{"compound": "GaMgTm", "space_group": "P-62m", "method": "r2SCAN", "interband ε2 at 0.5 eV": 23, "interband ε2 at 0.75 eV": 31, "interband ε2 at 1 eV": 41, "interband ε2 at 1.25 eV": 42, "interband ε2 at 1.5 eV": 41, "interband ε2 at 2 eV": 30}
{"compound": "Sn2RuCa", "space_group": "Cmcm", "method": "r2SCAN", "interband ε2 at 0.5 eV": 46, "interband ε2 at 0.75 eV": 26, "interband ε2 at 1 eV": 20, "interband ε2 at 1.25 eV": 20, "interband ε2 at 1.5 eV": 17, "interband ε2 at 2 eV": 13}
{"compound": "Zn6Au4La", "space_group": "P-6m2", "method": "r2SCAN", "interband ε2 at 0.5 eV": 104, "interband ε2 at 0.75 eV": 63, "interband ε2 at 1 eV": 45, "interband ε2 at 1.25 eV": 40, "interband ε2 at 1.5 eV": 27, "interband ε2 at 2 eV": 14}
{"compound": "AlGa2RhSc3Ge2", "space_group": "Amm2", "method": "r2SCAN", "interband ε2 at 3 eV": 18, "interband ε2 at 5 eV": 10}
{"compound": "Ca2In4Sn3", "space_group": "C2/m", "method": "r2SCAN", "interband ε2 at 0.5 eV": 129, "interband ε2 at 0.75 eV": 85, "interband ε2 at 1 eV": 59, "interband ε2 at 1.25 eV": 46, "interband ε2 at 1.5 eV": 37, "interband ε2 at 2 eV": 23}
{"compound": "Pt6MgY", "space_group": "P4/mmm", "method": "r2SCAN", "interband ε2 at 3 eV": 14, "interband ε2 at 5 eV": 8.3}
{"compound": "InPt2La", "space_group": "Amm2", "method": "r2SCAN", "interband ε2 at 0.5 eV": 32, "interband ε2 at 0.75 eV": 27, "interband ε2 at 1 eV": 28, "interband ε2 at 1.25 eV": 33, "interband ε2 at 1.5 eV": 28, "interband ε2 at 2 eV": 18}
{"compound": "AlGa3Zn4Ca2", "space_group": "P-4m2", "method": "r2SCAN", "interband ε2 at 3 eV": 17, "interband ε2 at 5 eV": 5.3}